HgZn5S5Se (P3m1), Cl at the S position (site 5 of 5), 1 out of 20 by r2SCAN (remark: doubtful) -> ΔE_sub 1.4 eV
alpha-silver gallium oxide, Te at the Ga position, 1 out of 13 by PBEsol+D3(BJ) (remark: doubtful: it includes the strain energy of another functional's geometry) -> ΔE_sub 4.6 eV
Zr6MoAg (C2/m), Re at the Mo position, 1 out of 4 by r2SCAN+SOC (remark: doubtful: it includes the strain energy of another functional's geometry) -> ΔE_sub -0.6 eV
titanium monoxide (TiO) (Pm), S at the O position (site 1 of 9), 1 out of 18 by r2SCAN -> ΔE_sub 4.8 eV